Computed values

- the reaction SiCl(CH3)2* → SiClCH3* + CH3* on Mo(110): harmonic transition-state theory on rev-vdW-DF2 (remark: this method missed its lab check on barriers; only an estimate, as no saddle converged; a reactant or product has no intact minimum) lg(k_rev/s⁻¹) at 300 °C, site-normalised, unit coverages 7.9